DFT results

According to r²SCAN, Sc3Be2Si2As [P-6m2] has a resistivity at 300 K of a square wire 8 nm wide in r2SCAN of 38.8 μΩ cm.
According to r2SCAN+rVV10, the cesium potassium lanthanum chloride Cs2KLaCl6 [Fm-3m] has a magnetic moment of 0.00 μB/atom.
According to HSE06, ordered CuIn0.5Ga0.5O2 [R-3m] has a calculated least direct gap of 3.02 eV, a density of 6.32 g/cm³ and an energy above competing phases of 53 meV/atom.
According to r2SCAN+rVV10, SnSb2Te3I2 [R-3m] has a formation energy of -0.27 eV/atom.
According to r²SCAN, the lithium copper phosphide Li2CuP2 [P4/mbm] has a volume of 14.4 Å³/atom.
According to r²SCAN, Ca3NS [P3m1] has a formation energy of -1.38 eV/atom.
At the PET-OMat, anharmonic (SCPH), on a structure that the potential relaxed and DFT didn't level, AgPr3Cu2Cl12 [P-6] (temperature: 300) shows a lowest static frequency in the superlattice at 300 K by SCPH in a learned potential of 30 cm⁻¹, a static frequency of the softest mode that doubles the cell at 300 K by SCPH in a learned potential of 30 cm⁻¹, a static frequency of the lowest optical mode at Γ, if it's polar, at 300 K by SCPH in a learned potential of 34 cm⁻¹, an anharmonicity σ, with zero-point motion, at 300 K by SCPH in a learned potential of 0.35, a vibrational free energy at 300 K by SCPH in a learned potential of -38.5 meV per atom and a temperature from which it is stable by SCPH in a learned potential of 0.0 K.
At the r2SCAN+rVV10 level, CdAl2SnSb4 [I-42m] shows a calculated band gap of 0.71 eV.
At the DD-r2SCANH with spin-orbit coupling level, the cesium platinum telluride Cs2PtTe2 [Immm] shows a calculated band gap of 2.07 eV.
At the r²SCAN level, the zirconium tin nitride ZrSnN2 [R-3m] shows a formation energy of -0.66 eV/atom.
According to r2SCAN+rVV10, the rubidium silver telluride RbAgTe [P4/nmm] has a density-of-states mass of the electrons of 0.18 mₑ, an electron mass in the lightest direction of 0.18 mₑ, an electron mass in the heaviest direction of 0.19 mₑ, an electrons' distance to the next band at their edge of 0.48 eV, a density-of-states mass of the holes of 3.21 mₑ and a hole mass in the lightest direction of 0.48 mₑ.
According to r2SCAN+rVV10 with independent particles and HSE06's gap, CuGa2Se3I [Cm] has an electronic permittivity by independent particles of 6.92, a spread of the onset of absorption between polarisations of 0.48 eV, a limiting solar efficiency of a film 500 nm thick of 23.6 % and an absorption coefficient at 589 nm of 2.54 per μm.
According to vdW-DF3-opt2, the mercury niobium fluoride Hg2NbF6 [C2/m] (nonmagnetic calculation) has a volume of 17.1 Å³/atom.
According to r2SCAN+rVV10, without spin-orbit coupling, averaged at 300 K, CaHI [P4/nmm] has a mean hole mass of 0.74 mₑ.
At the r²SCAN level, TmMgPb intermetallic [I4/mmm] shows a volume of 25.4 Å³/atom.
At the r2SCAN+rVV10, at 0 K, by one route level, LaAs2 [P1] shows a spontaneous polarisation of 34.6 μC/cm².